beta-Nb2C (space group P-31m), partner: Cu(111), face: (0 0 1)
functional: a learned potential, on a structure that it relaxed and DFT didn't
MLIP work of adhesion W<sub>ad</sub> with Cu(111) (MLIP-relaxed structure, no DFT relaxation): 4.02 J m-2